When scandium and molybdenum co-doped HfO2, monoclinic P21/c polymorph, 12.5% and 6.25% of cation sites respectively (fully relaxed, single Hf26Sc4Mo2O64 SQS) is calculated with r2SCAN+rVV10, the beta angle of the monoclinic unit cell is 99.2 ° and the cell volume divided by the number of cation sites is 33.89 Å^3.
When yttrium and phosphorus co-doped HfO2, monoclinic P21/c polymorph, 3.12% and 3.12% of cation sites respectively (fully relaxed, single Hf30YPO64 SQS) is calculated with r2SCAN+rVV10, the beta angle of the monoclinic unit cell is 99.1 ° and the cell volume divided by the number of cation sites is 34.76 Å^3.